Pca2₁ Hf0.5Zr0.5O2 with 6.25% Ti on the cation sites, (001) film, -3% biaxial strain, Hf15Zr15Ti2O64 SQS cell, homogeneous polarization switching with polar and spacer layers interchanged; r2SCAN+rVV10; mean travel of the anions relative to the cations: 0.628 Å; effective charge of an anion over its travel: -2.07 e
(Zn, Si)-codoped w-GaN with Zn on 8.33% and Si on 8.33% of cation sites, cell relaxed to zero stress, single Ga40Zn4Si4N48 SQS, all units switched together via the layered hexagonal phase; r2SCAN+rVV10; mean travel of the anions relative to the cations: 1.272 Å; effective charge of an anion over its travel: -2.97 e
wurtzite AlN with La on 8.33% of the cation sites, (0001) film at -1% biaxial strain, one quasi-random Al44La4N48 cell, uniform polarization reversal through the layered hexagonal structure; r2SCAN+rVV10; mean travel of the anions relative to the cations: 1.226 Å; effective charge of an anion over its travel: -2.94 e
polar orthorhombic (Pca21) HfO2, (011) film at -1% biaxial strain, uniform polarization reversal with oxygen crossing the cation planes, through Pbcm; r2SCAN+rVV10; mean travel of the anions relative to the cations: 0.675 Å; effective charge of an anion over its travel: -2.03 e
Pca2₁ Hf0.5Zr0.5O2 with 6.25% Y on cation sites, compensated by vacancies on 1.56% of O sites, biaxially strained (0%) (001) film, single Hf15Zr15Y2O63 SQS, coherent polarization reversal through the tetragonal structure; r2SCAN+rVV10; mean travel of the anions relative to the cations: 0.532 Å; effective charge of an anion over its travel: -1.96 e
polar Pca2₁ ZrO2 with cation-site La and anion-site F fractions of 3.12% and 1.56% respectively, 0 GPa, one Zr31LaO63F quasirandom supercell, spatially uniform +P to −P switching, tetragonal pathway; r2SCAN+rVV10; mean travel of the anions relative to the cations: 0.566 Å; effective charge of an anion over its travel: -1.93 e
Pca2₁ Hf0.5Zr0.5O2 with 9.38% Ni on cation sites, compensated by vacancies on 4.69% of O sites, zero stress, one Zr15Hf14Ni3O61 SQS supercell, coherent switching, oxygen moving across the cation planes, Pbcm pathway; r2SCAN+rVV10; mean travel of the anions relative to the cations: 0.775 Å; effective charge of an anion over its travel: -2.00 e
polar o-HfO2 (Pca2_1) with a cation sublattice that is 6.25% Mo and 3.12% vacant, the vacancies compensating the Mo, 0 GPa, one Hf29Mo2O64 quasirandom supercell, spatially uniform +P to −P switching, tetragonal pathway; r2SCAN+rVV10 (remark: the tetragonal structure is distorted); mean travel of the anions relative to the cations: 0.573 Å; effective charge of an anion over its travel: -1.94 e
Ge-doped, O-deficient polar orthorhombic Pca2_1 Hf0.5Zr0.5O2 with Ge on 3.12% of cation sites and uncompensated vacancies on 3.12% of O sites, 0 GPa, one Zr16Hf15GeO62 quasirandom supercell, spatially uniform +P to −P switching, tetragonal pathway; r2SCAN+rVV10; mean travel of the anions relative to the cations: 0.514 Å; effective charge of an anion over its travel: -2.02 e
Pca2₁ HfO2 with 3.12% Sr on cation sites, compensated by vacancies on 1.56% of O sites, biaxially strained (+1%) (111) film, single Hf31SrO63 SQS, coherent polarization reversal through the tetragonal structure; r2SCAN+rVV10 (remark: the tetragonal structure is distorted); mean travel of the anions relative to the cations: 0.517 Å; effective charge of an anion over its travel: -1.95 e
Pca2₁ Hf0.5Zr0.5O2 with 6.25% Mg on cation sites, compensated by vacancies on 3.12% of O sites, at zero stress, one Hf15Zr15Mg2O62 SQS realization, spatially uniform switching, roles of polar and spacer layers exchanged; r2SCAN+rVV10; mean travel of the anions relative to the cations: 0.493 Å; effective charge of an anion over its travel: -1.97 e
polar orthorhombic (Pca21) ZrO2 with Mo on 12.5% of the cation sites and compensating vacancies on 6.25% of the cation sites, stress-free, one quasi-random Zr26Mo4O64 cell, uniform polarization reversal with oxygen crossing the cation planes, through Pbcm; r2SCAN+rVV10; mean travel of the anions relative to the cations: 0.886 Å; effective charge of an anion over its travel: -1.98 e